We ran PBEsol on the (112̄0) face of YScAlN₃ (P3m1, #156) (4.8 Å thick) and found that its calculated smallest valence-to-conduction band gap at the same k-point is 0.632 eV.

We ran PET-OMat-S (machine-learned potential) on PtNiSi (I4̄m2, #119) and found that its VRH shear modulus G is 40.17 GPa, its Young's modulus (Voigt–Reuss–Hill average) is 112.3 GPa, its single-crystal elastic constant C11 is 247.9 GPa, its single-crystal elastic constant C12 is 134.5 GPa, its single-crystal elastic constant C13 is 165.2 GPa and its single-crystal elastic constant C33 is 220.1 GPa.

We ran LDA on a sheet of 1T-TiSe2 (P-3m1) (1 layer) (remark: doubtful) and found that its work function φ is 5.5 eV.

When a neutral oxygen vacancy in Na₂NiO₂ (P3̄m1, #164) (simulation box of 35 atoms) is calculated with PBEsol, the average nearest-neighbor outward relaxation at the defect site is -0.001 Å and the maximum atomic displacement in the host lattice is 0.196 Å.